Simulation summary

We ran rev-vdW-DF2 on Mo((CH3)3CN)2(CH3NCH2)(N(CH3)2) adsorbed on Mo(110) (remark: this method missed its lab check) and found that its formation energy (against Mo(s), CH4(g), NH3(g) and H2(g)) is 5.64 eV. We ran optB88-vdW//rev-vdW-DF2 on MoI adsorbed on the Si-terminated Mo5Si3(110) surface (remark: the same calculation in rev-vdW-DF2 missed its lab check) and found that its formation energy (against Mo(s), HI(g) and H2(g)) is -0.98 eV. We ran r2SCAN+rVV10//rev-vdW-DF2 on CH3N(CH)CH3 on the (111) surface of copper (remark: the same calculation in rev-vdW-DF2 missed its lab check) and found that its formation energy (against CH4(g), NH3(g) and H2(g)) is 3.72 eV. We ran DD-PBE0 on N on O's site in amorphous In-Ga-Zn oxide (In:Ga:Zn = 1:4:1) (at an O site originally bonded to Ga at 1.83 Å, Ga at 1.87 Å, In at 2.25 Å, Fermi level at the conduction band minimum, against ½N2 and ½O2) (remark: a learned potential made the glass; not checked against measurements, and a related check on crystals missed; one site in one model) and found that its formation energy (charge +1) is 6.78 eV and its formation energy (charge -1) is 3.32 eV. We ran r2SCAN+rVV10//rev-vdW-DF2 on RuO adsorbed on Ru(0001) (remark: the same calculation in rev-vdW-DF2 missed its lab check) and found that its formation energy (against Ru(s), H2O(g) and H2(g)) is 1.30 eV. We ran r2SCAN+rVV10//rev-vdW-DF2 on the N(CH3)2 adsorbate on the N/Ti-terminated TiN(100) facet (remark: the same calculation in rev-vdW-DF2 missed its lab check) and found that its formation energy (against CH4(g), NH3(g) and H2(g)) is 1.32 eV. We ran DD-PBE0 on interstitial O in amorphous In-Ga-Zn oxide (In:Ga:Zn = 3:1:1) (at a site where it rests at charge 0 as a peroxide ion, with O bonded to In at 2.19 Å, In at 2.24 Å, and O bonded to Zn at 2.05 Å, In at 2.21 Å, In at 2.22 Å, Fermi level at the conduction band minimum, against ½O2) (remark: a learned potential made the glass; not checked against measurements, and a related check on crystals missed; a single hole may be bound too weakly; one site in one model) and found that its formation energy (charge -1) is 0.33 eV. We ran HSE06 on fluorine substituting for oxygen in amorphous indium zinc oxide with In:Zn = 2:1 (in place of an O atom that had three In neighbors at 2.04, 2.05 and 2.11 Å, Fermi level at the bottom of the conduction band, with 1/2 F2 and 1/2 O2 as references) (remark: a learned potential made the glass; not checked against measurements; one site in one model) and found that its formation energy (charge +1) is -1.49 eV. We ran r2SCAN+rVV10//rev-vdW-DF2 on Mo((CH3)3CN)(NH3) adsorbed on Mo/N-terminated β-Mo2N(001) (remark: the same calculation in rev-vdW-DF2 missed its lab check) and found that its formation energy (against Mo(s), CH4(g), NH3(g) and H2(g)) is 2.09 eV. When fluorine substituting for oxygen in amorphous indium gallium zinc oxide (In:Ga:Zn = 1:3:6) (replacing O that was bonded to Zn at 1.97, 1.97, 1.98 and 2.07 Å, Fermi energy at the conduction band edge, with respect to ½F2 and ½O2) is calculated with HISS (remark: a learned potential made the glass; not checked against measurements; one site in one model; the ion has left its site, so it's more like an interstitial near a neutral vacancy), the formation energy (charge -1) is 0.03 eV. When Al(iPr-amd)I adsorbed on Al-terminated θ-CuAl2(001) (iPr-amd: N,N'-diisopropylacetamidinate) is calculated with RPBE//rev-vdW-DF2 (remark: the same calculation in rev-vdW-DF2 missed its lab check), the formation energy (against Al(s), CH4(g), NH3(g), HI(g) and H2(g)) is 6.97 eV. When the N_O defect in melt-quenched amorphous InGaZnO4 (quench rate: 3 K/ps) (O site with Ga–O = 1.85 Å and Zn–O = 2.03, 2.07, 2.09 Å before defect formation, E_F = E_CBM, chemical potentials from ½N2 and ½O2) is calculated with HSE06 (relaxed in HSE06) (remark: a learned potential made the glass; not checked against measurements, and a related check on crystals missed; one site in one model), the formation energy (charge -1) is 3.57 eV. We ran HSE06 on F on O's site in amorphous In-Zn oxide (In:Zn = 1:1) (at an O site originally bonded to Zn at 1.96 Å, In at 2.09 Å, In at 2.14 Å, Zn at 2.22 Å, Fermi level at the conduction band minimum, against ½F2 and ½O2) (remark: a learned potential made the glass; not checked against measurements; one site in one model) and found that its formation energy (charge +1) is -1.60 eV. When interstitial O in amorphous In-Ga-Zn oxide (In:Ga:Zn = 5:1:6) (at a site where it rests at charge 0 as a peroxide ion, with O bonded to Zn at 2.04 Å, In at 2.22 Å, and O bonded to In at 2.36 Å, In at 2.44 Å, In at 2.47 Å, Fermi level at the conduction band minimum, against ½O2) is calculated with HISS (remark: a learned potential made the glass; not checked against measurements, and a related check on crystals missed; one site in one model), the formation energy (charge 0) is 0.77 eV. We ran rev-vdW-DF2 on cyclo[CH(O)CHCHCHCH] adsorbed on Rh(111) precovered with 9.9 O per nm² (slab cell with a surface area of 1.01 nm²) (remark: this method missed its lab check on clean surfaces; the layer rearranges into a higher form than its reference, and a lower one may exist; the search may have missed a lower arrangement of the layer) and found that its formation energy (against H2O(g), CH4(g) and H2(g)) is 6.78 eV and its change in adsorption energy from the clean surface (positive if weaker) is 1.98 eV. We ran HISS on nitrogen substituting for oxygen in amorphous indium gallium zinc oxide (In:Ga:Zn = 2:1:2) (O site with Zn–O = 1.96 Å and In–O = 2.10, 2.18, 2.33 Å before defect formation, E_F = E_CBM, chemical potentials from ½N2 and ½O2) (remark: a learned potential made the glass; not checked against measurements, and a related check on crystals missed; one site in one model; may include the glass's own relaxation; includes a lasting rearrangement of the glass) and found that its formation energy (charge +1) is 5.49 eV.